Simulation summary

We ran transition-state theory on r²SCAN+rVV10 on a single iron adatom at a close-packed step of Mo(110) (remark: this method missed its lab check on barriers; the slab's magnetism may be an artefact; the prefactor is assumed, and may be tenfold off) and found that its rate per path of descending the step by exchange (25 °C) is 0.00016 s⁻¹, its rate per path of descending the step by exchange (100 °C) is 0.27 s⁻¹, its rate per path of descending the step by exchange (250 °C) is 1300 s⁻¹ and its rate per path of descending the step by exchange (400 °C) is 140000 s⁻¹. We ran transition-state theory on RPBE with PBEsol's prefactor on a lone Hf adatom at a square-microfaceted A step on Pd(111) (remark: the same calculation in r2SCAN+rVV10 missed its lab check on barriers; the adatom is metastable, as it's lower once it enters or rearranges the surface; the slab's magnetism may be an artefact; the prefactor is assumed, and may be tenfold off) and found that its rate per path of descending the step by exchange (25 °C) is 1.7e+09 s⁻¹, its rate per path of descending the step by exchange (100 °C) is 7.3e+09 s⁻¹, its rate per path of descending the step by exchange (250 °C) is 3.8e+10 s⁻¹ and its rate per path of descending the step by exchange (400 °C) is 9.5e+10 s⁻¹. When a lone W adatom at a square-microfaceted A step on Ir(111) is calculated with transition-state theory on PBEsol with r²SCAN+rVV10's prefactor (remark: the same calculation in r2SCAN+rVV10 missed its lab check on barriers; the prefactor is assumed, and may be tenfold off), the rate per path of descending the step by exchange (25 °C) is 43 s⁻¹, the rate per path of descending the step by exchange (100 °C) is 6500 s⁻¹, the rate per path of descending the step by exchange (250 °C) is 2e+06 s⁻¹ and the rate per path of descending the step by exchange (400 °C) is 4.8e+07 s⁻¹. When a single Pt adatom at an A step (with a square microfacet) of Ti(0001) is calculated with transition-state theory on r²SCAN+rVV10 with PBEsol's prefactor (remark: this method missed its lab check on barriers; the search for paths was incomplete; the prefactor is assumed, and may be tenfold off), the rate per path of descending the step by exchange (25 °C) is 9.4e+06 s⁻¹, the rate per path of descending the step by exchange (100 °C) is 1.1e+08 s⁻¹, the rate per path of descending the step by exchange (250 °C) is 1.9e+09 s⁻¹ and the rate per path of descending the step by exchange (400 °C) is 8.9e+09 s⁻¹. We ran transition-state theory on r²SCAN+rVV10 with PBEsol's prefactor on a single Co adatom at a B step (with a triangular microfacet) of Ru(0001) (remark: this method missed its lab check on barriers; the program warned about an electronic state; the slab's magnetism may be an artefact; the prefactor is assumed, and may be tenfold off) and found that its rate per path of descending the step by exchange (25 °C) is 0.14 s⁻¹, its rate per path of descending the step by exchange (100 °C) is 68 s⁻¹, its rate per path of descending the step by exchange (250 °C) is 80000 s⁻¹ and its rate per path of descending the step by exchange (400 °C) is 4e+06 s⁻¹. When a lone Au adatom at a square-microfaceted A step on Hf(0001) is calculated with transition-state theory on RPBE with PBEsol's prefactor (remark: the same calculation in r2SCAN+rVV10 missed its lab check on barriers; the slab's magnetism may be an artefact; the prefactor is assumed, and may be tenfold off), the rate per path of descending the step by exchange (25 °C) is 8.5e-06 s⁻¹, the rate per path of descending the step by exchange (100 °C) is 0.024 s⁻¹, the rate per path of descending the step by exchange (250 °C) is 220 s⁻¹ and the rate per path of descending the step by exchange (400 °C) is 33000 s⁻¹. We ran transition-state theory on r²SCAN+rVV10 with PBEsol's prefactor on an isolated Nb adatom at the B-type step (triangular microfacet) on Pt(111) (remark: this method missed its lab check on barriers; the adatom is metastable, as it's lower once it enters or rearranges the surface; the slab's magnetism may be an artefact; the prefactor is assumed, and may be tenfold off) and found that its rate per path of descending the step by exchange (25 °C) is 1.5e+11 s⁻¹. When a lone Ti adatom at a square-microfaceted A step on Rh(111) is calculated with transition-state theory on RPBE with PBEsol's prefactor (remark: the same calculation in r2SCAN+rVV10 missed its lab check on barriers; the prefactor is assumed, and may be tenfold off), the rate per path of descending the step by exchange (25 °C) is 1.7e+07 s⁻¹, the rate per path of descending the step by exchange (100 °C) is 1.9e+08 s⁻¹, the rate per path of descending the step by exchange (250 °C) is 3.1e+09 s⁻¹ and the rate per path of descending the step by exchange (400 °C) is 1.4e+10 s⁻¹. We ran transition-state theory on RPBE with r²SCAN+rVV10's prefactor on a single Au adatom at a B step (with a triangular microfacet) of Mg(0001) (remark: the same calculation in r2SCAN+rVV10 missed its lab check on barriers; the adatom is metastable, as it's lower once it enters or rearranges the surface; the prefactor is assumed, and may be tenfold off; only a scale, as the barrier is under 3 kT) and found that its rate per path of descending the step by exchange (25 °C) is 1.7e+11 s⁻¹, its rate per path of descending the step by exchange (100 °C) is 2.7e+11 s⁻¹, its rate per path of descending the step by exchange (250 °C) is 4.3e+11 s⁻¹ and its rate per path of descending the step by exchange (400 °C) is 5.7e+11 s⁻¹. When a single indium adatom at a close-packed step of Ni(100) is calculated with transition-state theory on RPBE (remark: the same calculation in r2SCAN+rVV10 missed its lab check on barriers; the prefactor is assumed, and may be tenfold off), the rate per path of descending the step by exchange (25 °C) is 0.0010 s⁻¹, the rate per path of descending the step by exchange (100 °C) is 1.2 s⁻¹, the rate per path of descending the step by exchange (250 °C) is 3800 s⁻¹ and the rate per path of descending the step by exchange (400 °C) is 330000 s⁻¹. We ran transition-state theory on r²SCAN+rVV10 on a lone Cu adatom at a square-microfaceted A step on Au(111) (remark: this method missed its lab check on barriers; the prefactor is assumed, and may be tenfold off) and found that its rate per path of descending the step by exchange (25 °C) is 1.3e+10 s⁻¹ and its rate per path of descending the step by exchange (100 °C) is 3.7e+10 s⁻¹. When a single hafnium adatom at a close-packed step of V(110) is calculated with transition-state theory on RPBE with PBEsol's prefactor (remark: the same calculation in r2SCAN+rVV10 missed its lab check on barriers; the program warned about an electronic state; the prefactor is assumed, and may be tenfold off), the rate per path of descending the step by exchange (25 °C) is 1.3e+07 s⁻¹, the rate per path of descending the step by exchange (100 °C) is 1.3e+08 s⁻¹, the rate per path of descending the step by exchange (250 °C) is 1.9e+09 s⁻¹ and the rate per path of descending the step by exchange (400 °C) is 8.1e+09 s⁻¹.